Computed values

Task: estimate the r2SCAN result for Ca2AlTaO6 [P21/c].
Answer: effective electron mass at 13° to the ab-plane normal 1.4 m_e, electron effective mass along b 2.1 m_e and conduction-band effective mass at 13° from the a axis 2.4 m_e

Q: What does r2SCAN+rVV10 give for BaSnTe3 (barium tin telluride) [C2/m, no. 12]?
A: The mean net atomic charge of Ba from Bader analysis is 1.44 e, the mean net atomic charge of Sn from Bader analysis is 0.80 e and the mean net atomic charge of Te from Bader analysis is -0.75 e.

Task: estimate the r2SCAN+U result for Ba4NpTa3O12 (barium neptunium tantalum oxide) [Im-3m, no. 229].
Answer: maximum sphere-projected spin moment 2.65 Bohr magnetons

Task: estimate the r2SCAN result for intermetallic ZrPd2Pt [P4/mmm, no. 123].
Answer: mean atomic volume 16.1 A^3/atom